With DFT-r2SCAN, we obtain for tetragonal Ba2Ti2Te5 (I4/mmm) a volume of 32.6 Å³/atom. With r2SCAN+U, we obtain for Zn4TiO5 (P63/mmc) a net moment of 0.00 μB/atom. With DFT-HSE06, we obtain for tetragonal AlTaSiO6 (I4_1md) a computed least direct gap of 3.90 eV, a density of 6.52 g/cm³ and an energy above competing phases of 141 meV/atom. With DFT-r2SCAN, we obtain for orthorhombic RhOF (Pnma) a density of 6.74 g/cm³ and a cohesive energy of 4.30 eV/atom.